Calculated properties

Si(110)/SiO₂ interface, Si dangling bond (backed by three Si, a centre of the Pb family) near the interface, 0.9 Å into the Si from interface 1, total charge 0, reaction: Si• + H2O → Si-OH + H by HISS + transition-state theory with a kT/h prefactor (remark: one path at one site in one model; the bonds that change differ from those named; the released atom ends up bonded, not free; not checked against measurements) => log10 of the zero-point-corrected reverse rate per second (at 125 °C) 0.3, log10 of the zero-point-corrected reverse rate per second (at 400 °C) 5.7
O vacancy near the interface of SiO₂ on Si₀.₇₅Ge₀.₂₅(001) strained to Si, 2.0 Å into the amorphous SiO2 from interface 1, total charge 0, reaction: Si-Si + H2 → Si-H + H-Si by HSE06 + transition-state theory with a kT/h prefactor (remark: one path at one site in one model; may include a change elsewhere in the stack; not checked against measurements) => log10 of the zero-point-corrected reverse rate per second (at 125 °C) -17.1, log10 of the zero-point-corrected reverse rate per second (at 400 °C) -4.6
a Si dangling bond (backed by two Ge and one Si) near the interface of HfO2/SiO2 on Si0.75Ge0.25(001) strained to Si, 0.6 Å into the Si0.75Ge0.25 from interface 4, the lower (001) face of Si0.75Ge0.25 against SiO2, total charge 0, reaction: Si-H + HF → Si-F + H2 by r2SCAN + transition-state theory with a kT/h prefactor (remark: one path at one site in one model; the products have a lower arrangement; not checked against measurements) => log10 of the zero-point-corrected reverse rate per second (at 125 °C) -10.9, log10 of the zero-point-corrected reverse rate per second (at 400 °C) -0.9
a Si dangling bond (backed by three O) near the interface of SiO2 on the polar faces of 4H-SiC, 4.6 Å into the amorphous SiO2 from interface 1, the Si face, (0001), of 4H-SiC against SiO2, total charge 0, reaction: Si-H + NH3 → Si-NH2 + H2 by r2SCAN + transition-state theory with a kT/h prefactor (remark: one path at one site in one model; an end point may not be fully relaxed; not checked against measurements) => log10 of the zero-point-corrected reverse rate per second (at 125 °C) -17.9, log10 of the zero-point-corrected reverse rate per second (at 400 °C) -5.1
oxygen vacancy near the a-SiO₂/a-InGaZnO₄ interface (model 2), 1.8 Å into the amorphous SiO2 from interface 1, total charge 0, reaction: Si-Si + a free H atom → Si• + H-Si, or a bridge of H by r2SCAN+rVV10 + transition-state theory with a kT/h prefactor (remark: one path at one site in one model; may include a change elsewhere in the stack; not checked against measurements) => log10 of the zero-point-corrected reverse rate per second (at 125 °C) -17.9, log10 of the zero-point-corrected reverse rate per second (at 400 °C) -5.1
host-network oxygen near the interface of a-In₃GaZn₂O₈ covered by a-HfO₂, 2.0 Å into the amorphous HfO2 from interface 1, total charge +1, reaction: O-H → H on another O, sought towards the channel's middle by HSE06 + transition-state theory with a kT/h prefactor (remark: one path at one site in one model; a higher saddle may be missing; more than one step, with one saddle converged; the end differs between HSE06 and r2SCAN; not checked against measurements) => log10 of the zero-point-corrected reverse rate per second (at 125 °C) 4.6, log10 of the zero-point-corrected reverse rate per second (at 400 °C) 8.2